Computed values

Q: What does DFT-r2SCAN give for rhombohedral ordered Na0.5Li0.5TaO3 (space group R3) (remark: doubtful)?
A: The effective mass of electrons is 2.47 m_0.

Task: estimate the AM05 result for Cu substituting for Ni in CoNiGeSi (space group Pmm2) (25% Cu) (remark: doubtful: the average over energy may be far from the value at the Fermi level itself, and can even change the other way).
Answer: density of states within about 0.4 eV of the Fermi energy 0.485 states/eV per atom

Q: What does r2SCAN+D3(BJ) give for monoclinic ordered Na0.5Li1.5CO3 (space group C2/m) (remark: doubtful: it includes the strain energy of another functional's geometry)?
A: The E_form is -1.89 eV per atom.

Q: What does DFT-PBEsol give for a (11-20)-oriented surface of trigonal ordered Mg0.5Zn0.5O (space group P3m1) (9.8 Å thick layer)?
A: The surface energy γ is 1.25 J m⁻².

Q: What does DFT-r2SCAN give for K substituting for Ba in cubic BaCl2 (space group Fm-3m) (25% K)?
A: The lattice parameter a is 7.342 Å, the avg. dopant–NN distance (8 neighbors) is 3.223 Å and the per-atom volume change ΔV/V0 is 0.327 %.

Q: What does DFT (LDA) give for Te5Se (space group C2)?
A: The atomic volume is 30.6 Å^3/atom.

Q: What does DFT-PBE give for a (100)-oriented surface of orthorhombic TiVO4 (space group Cmmm) (9.7 Å thick layer)?
A: The magnetic moment per atom is 0.17 Bohr magnetons per atom.

Task: estimate the DFT-HSE06 result for a neutral vacant nitrogen site (Va_N) (site 7 of 8) in monoclinic GeSi2N4 (space group Pm) (28-atom supercell) (remark: doubtful).
Answer: net spin magnetisation per cell 0.000 μ_B and highest spin magnetic moment among all atomic sites 0.000 μ_B

Task: estimate the PBE+D3(BJ) result for trigonal NbWS2Se2 (space group P3m1).
Answer: lattice parameter a 3.287 Å and unit cell dimension c 12.34 Å

Q: What does DFT-PBE give for orthorhombic HfWO4 (space group Pmn2_1)?
A: The density of states within about 0.4 eV of the Fermi energy is 0.355 states/eV per atom.

Task: estimate the DFT-r2SCAN result for sodium substituting for potassium (Na_K) in rhombohedral KO3Br (space group R3m) (1 of 7 replaced).
Answer: ΔE_sub 0.62 eV

Task: estimate the DFT-r2SCAN result for antimony substituting for sulfur (Sb_S) (next to 1 Cd and 3 Zn) in monoclinic ordered Cd0.6Zn0.4S0.6Se0.4 (space group Cm) (1 of 9 replaced).
Answer: net spin magnetisation per cell 1 μ_B and highest spin magnetic moment among all atomic sites 0.245 μ_B